compound	space group	case	theory	remark	result
a-Al₂O₃ with 7.2 F/nm²	-	reaction Al(acac)2* + F* + Sn(acac)2(g) → Al(acac)3* + SnF(acac)(g) at a top Al atom (originally bonded to 2 O and 2 F), 1.11 nm² cell	ωB97M-V//r2SCAN+rVV10	not checked against measurements; a state may be metastable; crowded by its periodic images; one patch of a glass that a learned potential made; the surface is metastable, as it has a lower form	ligand uptake energy (negative = exothermic) 0.29 eV
(111) surface of iridium with 25% of its fcc hollows occupied by oxygen in a 2×2 superstructure	-	Cl atom (bonded to 2 Ir of the surface) of reacted Cl2 (split into 2 × Cl (on Ir)), coverage 0.98 per nm²	r2SCAN ΔSCF on r2SCAN+rVV10 geometries	not checked against measurements; other products may be lower	Cl 2p3/2 binding energy shift relative to Cl bonded to Cl in gas-phase Cl₂, after adding the work function of the adsorbate-free surface -4.26 eV; Cl 2p3/2 BE shift due to initial-state effects (reference: Cl attached to one Cl in an isolated Cl₂ molecule, after addition of the work function of the surface without adsorbate) -0.16 eV; final-state contribution to the Cl 2p3/2 core-level shift relative to Cl bonded to Cl in gas-phase Cl₂ after adding the work function of the adsorbate-free surface -4.10 eV
cubic zinc telluride	-	substitutional Cl impurity at the Te site, in the growth that favours it most, with chemical potentials relative to the elements of -2.13 eV for Cl and -1.07 eV for Te	r2SCAN+rVV10 with HSE06 band edges	not checked against measurements	formation energy (charge +1, Fermi level at VBM) -0.09 eV; formation energy (charge 0, Fermi level at VBM) 2.08 eV; formation energy (charge -1, Fermi level at VBM) 3.25 eV; defect formation energy E^f for a mid-gap Fermi level 1.07 eV
indium gallium zinc oxide	#160	substitutional Hf impurity at the In site, with the pure elements as reservoirs	r2SCAN with HSE06 band edges	not checked against measurements	defect formation energy E^f for a mid-gap Fermi level -6.05 eV; ground-state defect charge for EF − EV = Eg/2 1 e
reaction N2H4* → 2 NH2* on Ru(0001) precovered with 1.9 (EtCp) per nm²	-	1.59 nm² cell	RPBE//rev-vdW-DF2	not checked against measurements	ΔrE for separately adsorbed species -1.94 eV
H_i defect in amorphous Ga-Zn oxide, cation ratio Ga:Zn = 1:2	-	Fermi level at the conduction band minimum, against ½H2	DD-PBE0	a learned potential made the glass; the activation energy is too high, to judge by measurements	standard deviation over samples of the lowest formation energy plus long-range migration barrier, charge +1 0.13 eV
reaction AlH(N(CH3)2)2* → AlH(N(CH3)2)* + N(CH3)2* on Al/Sc-terminated Al3Sc(111)	-	-	RPBE//rev-vdW-DF2	-	forward activation barrier from the adsorbed reactant 0.81 eV; transition-state energy referenced to the vapour-phase reactant -0.12 eV
a-Si₃N₄ with 4.3 NH₂/nm² and 4.3 NH/nm²	-	tricarbonyl(trimethylenemethane)ruthenium adsorbed on a full inhibitor layer of pivalic acid (bound by tBuCOOH + NH2* → C5H9O2* + NH3; 3.4 per nm²), less one molecule per cell,, 1.16 nm² cell	optB88-vdW//r2SCAN+rVV10	not checked against measurements; one patch of a glass that a learned potential made; the slab has a lower form	E_ads of the molecule (negative = bound) -0.97 eV
dititanium nitride	#136	vacancy-assisted Ni migration, on Ti's site, paired with a vacancy of Ti, rich limits set by the pure elements or spontaneous vacancies, ignoring other compounds	r²SCAN	this method missed its lab check; diffusion in real samples may be far faster	activation energy of diffusion with equilibrium vacancies, Ti-rich 5.70 eV; activation energy of diffusion with equilibrium vacancies, N-rich 3.50 eV
gaseous diethyl sulfide (Et2S)	-	S atom (bonded to 2 C), isolated molecule	RPBE ΔSCF on r2SCAN+rVV10 geometries	-	S 2p3/2 CEBE (vs. vacuum, calibrated to one measured line) 168.43 eV; S 2p3/2 core-level shift with respect to S bound to 2 H atoms in gaseous H₂S -1.77 eV
methylated a-SiO₂ (SiOCH model) with 2.8 Si-CH₃ and 1.4 OH per nm²	-	reaction O-H* + Ru(acac)3 → O-Ru(acac)2* + Hacac (Ru(acac)3 = tris(acetylacetonato)ruthenium) at a full inhibitor layer of bis(dimethylamino)dimethylsilane (bound by SiMe2(NMe2)2 + H* → SiC4H12N* + C2H7N; 0.7 per nm²), 1.45 nm² cell	rev-vdW-DF2//r2SCAN+rVV10	not checked against measurements; crowded by its periodic images; one patch of a glass that a learned potential made; the slab may have a lower form	transition-state energy relative to the adsorbed state 2.52 eV
bimolecular oxidative-addition reaction between CoCl₂(g) and HCl(g) producing CoHCl₃(g)	-	-	ωB97X-D3(BJ)	spin-contaminated; a species has a lower, rearranged form	molar reaction entropy ΔrS at T = 298 K and p = 1 bar -121.5 J/(mol K); change in zero-point energy on reaction 4.3 kJ mol⁻¹
the gas-phase reaction SiH2(NMe2)2 + HF → SiH2F(NMe2) + HNMe2	-	-	ωB97M-V//PBE0-D3(BJ)	not checked against measurements	reaction enthalpy at 298 K -84.7 kJ mol⁻¹; ΔGr at 298 K and 1 bar -93 kJ mol⁻¹; ΔGr at 500 K and 1 bar -100 kJ mol⁻¹; ΔGr at 700 K and 1 bar -106 kJ mol⁻¹
layer of adsorbed N(CH₃)₂ on Si-terminated TiSi(210) (lattice parameters b < c < a)	-	0.97 nm² cell	rev-vdW-DF2	-	work function Φ at 4.1 nm⁻² 3.55 eV; q_Bader per adsorbate (average, 4.1 nm⁻²) -0.54 e; work function Φ at 5.1 nm⁻² 3.34 eV; q_Bader per adsorbate (average, 5.1 nm⁻²) -0.61 e; work function Φ at 6.2 nm⁻² 2.96 eV; q_Bader per adsorbate (average, 6.2 nm⁻²) -0.70 e
gaseous Ge(CH2tBu)Cl3	-	name: trichloro(neopentyl)germane	ωB97M-V without VV10//ωB97X-D3(BJ)	-	dipole moment 3.30 D
amorphous TiO₂ film surface with an areal OH density of 4.1/nm²	-	reaction [C6H6N]* + MoO2Cl2 → Cl* + [C6H6N]MoO2Cl at a full inhibitor layer of aniline (bound by aniline + OH* → C6H6N* + H2O; 2.7 per nm²), 1.46 nm² cell	optB88-vdW//r2SCAN+rVV10	not checked against measurements; an unconfirmed saddle; one patch of a glass that a learned potential made	TS energy relative to separated reactants -0.62 eV; transition-state energy relative to the adsorbed state 0.85 eV